Compound	Space group	System	Functional	Remark	Result
prereactive complex in the gas-phase abstraction reaction of CoCl2 with SiCl3 forming CoCl and SiCl4	-	S = 1	ωB97X-D3(BJ)	-	r_Co–Cl (bond cleaved in the reaction) 2.09 Å; Mayer bond order of the reaction's scissile Co–Cl bond 1.00; Si–Cl distance (bond formed in the reaction) 3.04 Å; Mayer bond order for the silicon–chlorine bond established in the course of the reaction 0.13
indium gallium oxide (amorphous, 1 In per 2 Ga)	-	random atom, undefected	HSE06 ΔSCF on r2SCAN geometries	not checked against measurements; a learned potential made the glass	In 3d XPS binding-energy shift from the element's mean in the defect-free film (16-site average) 0.04 eV; In 3d core-level binding energy shift relative to the In average in the defect-free film (minimum over 16 sites) -0.39 eV; ΔBE(In 3d) relative to the In mean in the defect-free film (max of 16 sites) 0.48 eV; In 3d XPS BE shift variability between sites (1 SD, n = 16) 0.27 eV; mean In 3d binding energy of the 6 sites bound to 5 O minus that of all In atoms in the defect-free film 0.15 eV; mean In 3d binding energy of the 9 sites bound to 6 O minus that of all In atoms in the defect-free film -0.01 eV
OsAl	Pm-3m, #221	vacancy-assisted Mn migration, substituting for Os, as a complex with a vacant Os site	optB86b-vdW on r2SCAN geometries	not checked against measurements; an upper bound; activation energies built on it missed their lab check	barrier to long-range 3D migration 2.82 eV; peak energy of the highest impurity–vacancy exchange step, measured from the most strongly bound impurity–vacancy pair 2.19 eV
H3PO4-mediated hydrolysis of the Si-O bond in the Si(CH2CH2CF3)(OH)2-OSiH3 cluster (low-k film or silane monolayer model) in aqueous solution	-	plus 3 explicit H2O, etchant conc. 1 M, proceeding associatively	r2SCAN-D4/SMD//B3LYP-D4	this method missed its lab check; in ωB97M-V/SMD it lies below a neighboring minimum, so is no barrier from that side	ΔG_TS1 relative to the sum of the isolated reactants (Si–O bond making, T = 25 °C) 75.7 kJ/mol; ΔG‡(TS2, H transfer) measured from the separated reactants at 25 °C 76.5 kJ/mol
Ir(EtCp)(cod) adsorbed on Ir(211) precovered with 7.7 O per nm²	-	1.82 nm² cell, cod: 1,5-cyclooctadiene	rev-vdW-DF2	this method missed its lab check on clean surfaces	Ead (negative = bound) -2.33 eV
Co	Fm-3m, #225	[010]-oriented step edge on the (100) face, no reconstruction, monolayer-high, from the (401) vicinal surface with 6.9 Å wide terraces	r2SCAN+rVV10 on rescaled PBEsol geometries	this method missed its lab check	step formation energy E_step per unit cell along the step 632 meV; step energy per unit length 180.4 meV/Å
β-Si3N4	-	V_N–O_N, 3-fold Si-coordinated N site (mean distance 1.73 Å) and 3-fold Si-coordinated N site (mean distance 1.74 Å), total magnetic moment 0 μB for q = +2 and 1 μB for q = +1, metastable configuration for q = +1	hybrid DFT (HSE06)	one charge is never the lowest (negative U); the pair isn't bound at some charges; such barriers missed their lab check, and real ones can be far lower	Marcus-theory energy barrier to electron capture, initial charge +2 0.84 eV; classical hole-capture energy barrier from the crossing of the configuration-coordinate curves, initial charge +1 1.53 eV; activation barrier for capture of a hole at charge +1, Marcus model 1.30 eV
fluorite CeO2	-	point defect Er_Ce, at chemical potentials of 0 eV (Er) and 0 eV (Ce) with respect to the elemental reference phases	r2SCAN with HSE06 band edges	the guest's 4f shell is frozen; not checked against measurements	defect formation energy of the +2 charge state for EF at the valence band edge 0.54 eV; defect formation energy of the +1 charge state for EF at the valence band edge 1.40 eV; defect formation energy of the -1 charge state for EF at the valence band edge 3.28 eV; defect formation energy at mid-gap 1.47 eV
InGaZnO4	P2/m, #10	F_i–Sn_Ga, ordered cation arrangement, net magnetization 1 μB (q = +1), 0 μB (q = 0)	hybrid DFT (HSE06)	such energies were too low in their lab check	classical (Franck-Condon) emission energy for radiative electron capture at charge +1 0.53 eV; E_opt (vertical), hole photoionization to the valence band from charge +1 2.49 eV
h-BN	-	V_N–C_N, at the measured lattice, charge +1, spin 1/2, about Cs symmetry, nucleus: B with 2 N at 1.43 to 1.44 Å and 1 C at 1.51 Å, 1.51 Å from the atom with the most spin	r2SCAN on HSE06 geometries	in a test radical the isotropic part was over 25% off the all-electron value	¹¹B Fermi contact term A_iso -21.9 MHz; A_dip(¹¹B) (A∥ = A_iso + 2A_dip) -1.55 MHz
bare (110) surface of RuAl	-	ordered monolayer of the carboxylic acid C7H6O2 (R-COOH → RCOO* + ½ H2, R = phenyl), 2-molecule cell, 3.99 molecules/nm²	rev-vdW-DF2	not checked against measurements; r2SCAN+rVV10's magnetism here may be an artefact	grafting energy per molecule from the vapour onto the ungrafted surface (favourable when negative) -1.67 eV; grafting energy per unit area from the vapour onto the ungrafted surface (negative = favourable) -6.7 eV/nm²; work function Φ of the uncoated substrate 4.94 eV
a parallel bilayer of CdCl2 on ZrSe2 in AbC AbC stacking	-	sites lettered from the bottom, anions in capitals, strained to a common lattice	HSE06 on r2SCAN+rVV10 geometries	not checked against measurements	valence band maximum at the Γ point with respect to the top-surface vacuum level -6.159 eV; layer-projected weight of the valence band maximum (VBM) on layer 1 from the bottom 100 %; layer-projected weight of the valence band maximum (VBM) on layer 2 from the bottom 0.00 %; E_CBM(M) − E_vac (top side) -4.940 eV; CBM weight on layer 1 from the bottom 100 %; CBM weight on layer 2 from the bottom 0.00 %
hydroxylated monoclinic HfO2(001), with 7.6 bridging OH per nm²	-	N atom (in C11H24HfN3; bonded to 2 C and Hf; accepting an H bond from O) of reacted HfCp(NMe2)3 (turned into C11H24HfN3 (with H from the slab, on Hf and O)), coverage 0.95 per nm²	r2SCAN ΔSCF on r2SCAN+rVV10 geometries	its lab check passed, but had no case like this; other products may be lower	N 1s binding energy (referenced to the vacuum level of the adsorbate-free surface, calibrated to one measured line) 403.39 eV
bare NiAl(110)	-	surface Ni atom (bonded to 6 Al and 4 Ni, and to Cl and W of the adsorbate; level with the adsorbate-free surface's top heavy atom) beside intact adsorbed WCl6, coverage 1.08 per nm²	r2SCAN+rVV10	partly dissociated, with a bond stretched by over 18%; may be in another magnetic state; at best metastable, as a reacted form is lower	smallest bonded Ni–Al distance 2.48 Å; longest Ni–Al bond length 2.56 Å; lower end of the Ni–Ni bond-length range 2.78 Å; longest Ni–Ni bond length 2.87 Å; interatomic distance of the Ni-Cl bond (substrate to adsorbate) 2.27 Å; interatomic distance of the Ni-W bond (substrate to adsorbate) 3.07 Å
bare (100) surface of MgO	-	ordered monolayer of the sulfonic acid C18H38O3S (R-SO3H → RSO3* + H*, R = octadecyl, H* on a surface anion), 2-molecule cell, 4.55 molecules/nm²	r2SCAN+rVV10 on rev-vdW-DF2 geometries	not checked against measurements	grafting energy per molecule from the vapour onto the ungrafted surface (favourable when negative) -3.76 eV
F diffusion along the coincidence interface of Ru(0001) with Si-terminated 3C-SiC(111)	-	4:3 supercell match, relative rotation 30°, with the strain (1.4% and 1.4%) applied to SiC	DFT (r2SCAN)	this method missed its lab check; an idealized interface; not relaxed in its magnetic state	segregation energy referenced to the solute's lowest-energy site in bulk Ru (negative values favor segregation) -3.04 eV
amorphous multicomponent oxide with In, Ga and Zn cations in a mole ratio of 1:3:6	-	Ga atom (bonded to 5 O; to 4 O without the defect; 2.35 Å from the defect) at an O vacancy (charge +2; the missing O was bonded to 1 Ga and 3 Zn; nearest metals Zn at 1.7 Å, Ga at 2.3 Å, Ga at 2.6 Å, Zn at 2.8 Å and Zn at 2.8 Å)	LAK on r2SCAN geometries	such values missed their lab check; a learned potential made the glass; includes a lasting rearrangement of the glass	⁷¹Ga NMR quadrupolar coupling parameter C_Q 33.0 MHz
gaseous Hf(NMe2)3(NSi2H6)	-	name: tris(dimethylamido)(disilylamido)hafnium	ωB97M-V without VV10//ωB97X-D3(BJ)	-	dipole moment 2.29 D
HfZrO4	P21	Pt on Hf's site, an ordered alloy	hybrid DFT (HSE06)	-	minimum Pt–O interatomic distance in charge state -1 2.02 Å; off-center displacement of Pt (charge state -1) 0.31 Å; minimum Pt–O interatomic distance in charge state -2 1.97 Å; off-center displacement of Pt (charge state -2) 0.90 Å; minimum Pt–O interatomic distance in charge state -4 2.01 Å; off-center displacement of Pt (charge state -4) 1.27 Å
rutile SnO2	P42/mnm, #136	point defect Ca_Sn, global-minimum configuration found for each charge state	hybrid DFT (HSE06)	the supercell may bias an open shell's anisotropy; not checked against measurements	(0/-1) charge transition level above the VBM at -1.5% hydrostatic volume change 0.891 eV; (0/-1) charge transition level above the VBM at +1.5% hydrostatic volume change 0.900 eV; (0/-1) charge transition level above the VBM at -2% biaxial strain in the (001) plane 0.890 eV; (0/-1) charge transition level above the VBM at +2% biaxial strain in the (001) plane 0.916 eV; ε(0/-1) − E_VBM under [100] uniaxial stress at -1% strain 0.897 eV; ε(0/-1) − E_VBM under [100] uniaxial stress at +1% strain 0.898 eV
w-AlN	-	S_N–Ge_Al, global-minimum configuration found for each charge state	DFT (r2SCAN)	the pair may not be bound; not checked against measurements	charge-state transition level (+2/0) referenced to the VBM 3.25 eV; shift per unit pressure of the (+2/0) defect level measured from the valence band edge, ET − EV 13 meV/GPa; d[EC − ε(+2/0)]/dP 29 meV/GPa
SrTiO3(001) (tetragonal, SrO-terminated), starting from the bare surface, with 2.5 O per square nanometre exchanged for 2 Cl apiece	-	in-plane supercell area: 1.21 nm2	r2SCAN+rVV10	a rebuilt layer, which a real surface needn't reach; from a provisional projection	bond-averaged ICOHP before surface treatment for the retained back bonds to oxygen of a raised surface strontium atom binding 4 added Cl -0.73 eV; mean ICOHP of unbroken Sr–O backbonds after surface modification (lifted surface Sr bound to 4 added Cl) -1.07 eV
BAs	F-43m, #216	Sb solute atom at an B lattice site, coherent TB on (111),, rotational twin, defect charge q = 0	r2SCAN (VASP)	-	relaxation volume at a bulk-like site far from the fault plane 25.5 Å3
hydroxylated (101) face of α-cristobalite SiO2 with 4.9 OH nm⁻² present as single silanols	-	band of the Mo-C stretch of CH2 bonded to C and Mo (one mode per cell) at the reacting site after the step O-MoCl4* + AlEt3 → O-MoEtCl3* + AlEt2Cl (earlier: MoCl5 binds at O-H and loses Cl as HCl), slab model with a cell area of 1.6 nm²	rev-vdW-DF2	the product may have lower forms	average bond length for the stretching mode 2.111 Å
β-ZrF4(100) slab with one ZrF4 unit added	-	ligand transfer F* + HBr → Br* + HF, which hands Br to the added Zr atom (originally bonded to 6 F), in-plane supercell area: 1.54 nm2	r2SCAN+rVV10	not checked against measurements	energy of the most strongly bound state found relative to the separated reactants -0.64 eV; energy of the separated products relative to the most strongly bound state found 0.91 eV
4H-SiC	P63mc	Si on C's site next to interstitial H, on the hexagonal site of C, net spin 1 μB at charge 0 and 0 μB at charge -1, in a metastable form at charge -1	DD-r2SCAN	one charge is never the lowest (negative U)	ΔQ (0/-1) 1.22 amu^½ Å; maximum atomic displacement between charge states 0 and -1 0.48 Å
CH3CH(CH3)OH* on Cl-precovered Rh(111), 6.0 Cl nm⁻²	-	periodic surface cell of 1.01 square nanometres	r2SCAN+rVV10//rev-vdW-DF2	the same calculation in rev-vdW-DF2 missed its lab check on clean surfaces; the slab's lower magnetic state isn't used	Ead (negative = bound) -1.10 eV; ΔΔE_ads vs. clean surface (positive = weaker binding) -0.07 eV
H-occupied O vacancy in amorphous In-La oxide with In:La = 5:1	-	charge state q = +1, hydrogen forming 1.93 and 1.97 Å bonds to In and a bond of 2.80 Å to La, with its nearest O at 2.82 Å	DFT (r2SCAN)	a learned potential made the glass; this method's wavenumbers just missed their lab check	highest harmonic wavenumber of H 1383 cm^-1; Bader charge of H -0.50 e
clean rutile TiO2(110) surface	-	reaction Ti* + SnCl4(g) → [1 Sn in Ti's place]* + TiCl4(g) at a top Ti atom (originally bonded to 5 O), in-plane supercell area: 1.15 nm2	rev-vdW-DF2//r2SCAN+rVV10	not checked against measurements; sensitive to the slab's thickness	reaction energy for the conversion step 1.27 eV
Ge at an Ru site in a-Ru50Ti50	-	mean value over the sites sampled	RPBE on r2SCAN geometries	not checked against measurements; a learned potential made the glass	substitution energy with bulk Ge and bulk Ru as reference states -0.52 eV
amorphous Ga-Zn oxide (Ga:Zn = 2:1)	-	O atom (of a hydroxyl; neighbours Ga at 2.00 Å (which has 3 O), Zn at 2.07 Å (5 O), Zn at 2.23 Å (4 O); H at 0.986 Å; 0.99 Å from the defect) at interstitial H (charge -1; as a hydroxyl; nearest metals Zn at 2.4 Å, Ga at 2.4 Å, Ga at 2.4 Å, Zn at 2.5 Å and Ga at 2.6 Å)	HSE06 ΔSCF on r2SCAN geometries	a learned potential made the glass; metals trap two of the electrons; includes a lasting rearrangement of the glass; without the cell's charged background, about 0.2 eV higher per unit of positive charge	ΔEB(O 1s) with respect to the pristine-film O average 0.63 eV
one gallium atom adsorbed on a 1T-phase HfS2 monolayer	-	-	transition-state theory on rev-vdW-DF2 with r2SCAN+rVV10's prefactor	the same calculation in r2SCAN+rVV10 missed its lab check on barriers; only a scale, as the barrier is under 3 kT	k_hop per path along the easiest direction (T = 250 °C) 1.3e+11 s⁻¹; k_hop per path along the easiest direction (T = 400 °C) 2.3e+11 s⁻¹